Computed values

We ran DD-r2SCAN on lithium incorporated on the gallium sublattice (Li_Ga) in GaN (lowest-energy configuration for each charge state) (remark: not checked against measurements) and found that its defect relaxation volume for q = 0 is 3.6 Å^3, its biaxial strain coefficient of the formation energy, (001) plane, tensile strain positive, charge state q = 0 is -93 meV/%, its dE_f/dε for uniaxial stress ∥ [100] (ε > 0 in tension, q = 0, min. over orientations) is -55 meV/% and its dE_f/dε for uniaxial stress ∥ [100] (ε > 0 in tension, q = 0, max. over orientations) is -19 meV/%. We ran HSE on an oxygen–oxygen defect pair (O_i–O_i) in alpha-Al2O3 (R-3c) (lowest-energy configuration for each charge state) (remark: not checked against measurements) and found that its relaxation volume in charge state +1 with the Fermi level at the valence band maximum is 20.2 Å^3 and its relaxation volume at charge +1, Fermi level at the bottom of the conduction band is 28.4 Å^3. We ran HSE on bismuth incorporated on the hafnium sublattice (Bi_Hf) in HfSiO4 (I4_1/amd) (lowest-energy configuration for each charge state) (remark: not checked against measurements) and found that its relaxation volume in charge state +1 with the Fermi level at the valence band maximum is 1.5 Å^3, its relaxation volume at charge +1, Fermi level at the bottom of the conduction band is 5.5 Å^3, its change in formation energy per unit tensile biaxial strain in the (001) plane for charge state +1 with the Fermi level at the valence band maximum is -5 meV/% and its first derivative of the defect formation energy with respect to tensile strain, [100] uniaxial stress, q = +1, Fermi level pinned at the top of the valence band is -2 meV/%. When yttrium incorporated on the aluminum sublattice (Y_Al) in AlN (lowest-energy configuration for each charge state) is calculated with HSEsol (remark: not checked against measurements), the defect relaxation volume for q = 0 is 12.1 Å^3, the biaxial strain coefficient of the formation energy, (001) plane, tensile strain positive, charge state q = 0 is -290 meV/% and the dE_f/dε (uniaxial stress ∥ [100], tensile ε > 0, q = 0) is -102 meV/%. We ran DD-r2SCAN on Cl on As's site in zinc-blende GaAs (F-43m) (in its lowest form at each charge) and found that its defect relaxation volume for q = 0 is 2.1 Å^3, its min. slope of formation energy vs. (001) biaxial tensile strain across orientational variants of the defect, charge 0 is -82 meV/%, its (dE_f/dε_∥)_max over orientations, (001) biaxial strain, tension positive, q = 0 is 129 meV/%, its dE_f/dε for uniaxial stress ∥ [110] (ε > 0 in tension, q = 0, min. over orientations) is -40 meV/% and its dE_f/dε for uniaxial stress ∥ [110] (ε > 0 in tension, q = 0, max. over orientations) is 122 meV/%. We ran HSE on a boron–carbon defect pair (B_Si–C_N) in beta-Si3N4 (lowest-energy configuration for each charge state) (remark: not checked against measurements) and found that its relaxation volume in charge state -1 with the Fermi level at the valence band maximum is -3.0 Å^3 and its relaxation volume at charge -1, Fermi level at the bottom of the conduction band is -5.3 Å^3. When C on Si's site next to O on C's site in 4H-SiC (P63mc) (in its lowest form at each charge) is calculated with HSE (remark: not checked against measurements), the relaxation volume in charge state +1 with the Fermi level at the valence band maximum is -8.0 Å^3, the relaxation volume at charge +1, Fermi level at the bottom of the conduction band is -7.7 Å^3, the change in formation energy per unit tensile biaxial strain in the (001) plane for charge state +1 with the Fermi level at the valence band maximum is 96 meV/%, the strain derivative of the defect formation energy for uniaxial stress along [100] (tensile strain positive), charge state +1, E_F at the VBM, minimum over defect orientations is -24 meV/% and the upper limit over orientations of the formation energy vs. tensile strain slope, uniaxial stress along [100], charge +1, Fermi energy at the valence band edge is 162 meV/%. When a niobium-vacancy complex (Nb_Rh–V_Rh) in Rh (most stable configuration on the diffusion path) is calculated with RPBE (remark: a rival form or path lies close; the same calculation in PBEsol missed its lab check), the relaxation volume is -1.7 Å^3. We ran r²SCAN on off-center H on the Si site in Mo3Si (Pm-3n) and found that its defect relaxation volume (216-site supercell) is -2.9 Å^3, its shortest defect–Mo distance is 1.97 angstrom, its off-center displacement of the H defect atom is 1.13 angstrom and its Bader charge of the H defect atom is -0.38 e. When a native oxygen interstitial (O_i) in quartz (SiO2) (P3_221) (lowest-energy configuration for each charge state) is calculated with DD-r2SCAN (remark: not checked against measurements), the relaxation volume in charge state -1 with the Fermi level at the valence band maximum is 9.3 Å^3 and the relaxation volume at charge -1, Fermi level at the bottom of the conduction band is -11.4 Å^3. When a native oxygen interstitial (O_i) in monoclinic HfO2 (lowest-energy configuration for each charge state) is calculated with r²SCAN (remark: not checked against measurements), the relaxation volume in charge state +1 with the Fermi level at the valence band maximum is 7.4 Å^3 and the relaxation volume at charge +1, Fermi level at the bottom of the conduction band is 8.3 Å^3. We ran r²SCAN on In on B's site next to a vacancy of B in BN (F-43m) (in the lowest form on its migration path) (remark: a rival form or path lies close; not checked against measurements) and found that its relaxation volume in charge state -3 with the Fermi level at the valence band maximum is 19.2 Å^3 and its relaxation volume at charge -3, Fermi level at the bottom of the conduction band is 17.5 Å^3. We ran HSE on a silicon–hydrogen defect pair (Si_In–H_i) in CuAu-type In0.5Ga0.5As (atomically ordered alloy, global-minimum geometry for each charge state q) (remark: not checked against measurements) and found that its defect relaxation volume for q = 0 is -12.2 Å^3, its biaxial strain coefficient of the formation energy, (001) plane, tensile strain positive, charge state q = 0 is 46 meV/%, its min. dE_f/dε over orientations (uniaxial stress ∥ [100], tetragonal cell, tensile ε > 0, q = 0) is 18 meV/% and its maximum strain derivative of the defect formation energy over orientations, uniaxial tension along [100] of the tetragonal cell, charge state 0 is 28 meV/%. When a tin–vacancy defect pair (Sn_Zr–V_Zr) in monoclinic ZrO2 (P2_1/c) (most stable configuration on the diffusion path) is calculated with GGA-PBEsol (remark: a rival form or path lies close; not checked against measurements), the relaxation volume in charge state -4 with the Fermi level at the valence band maximum is 12.6 Å^3 and the relaxation volume at charge -4, Fermi level at the bottom of the conduction band is 8.8 Å^3. When interstitial Cl in diamond cubic Si (Fd-3m) (in its lowest form at each charge) is calculated with HSE, the defect relaxation volume for q = 0 is 18.2 Å^3, the min. slope of formation energy vs. (001) biaxial tensile strain across orientational variants of the defect, charge 0 is -143 meV/%, the (dE_f/dε_∥)_max over orientations, (001) biaxial strain, tension positive, q = 0 is -136 meV/%, the dE_f/dε for uniaxial stress ∥ [110] (ε > 0 in tension, q = 0, min. over orientations) is -127 meV/% and the dE_f/dε for uniaxial stress ∥ [110] (ε > 0 in tension, q = 0, max. over orientations) is -5 meV/%. When C trapped at a vacancy of Ru in RuSi (Pm-3m) (C next to 2 Si and 3 Ru) is calculated with r²SCAN (remark: rough, from a coarse k-mesh), the relaxation volume is 5.2 Å^3.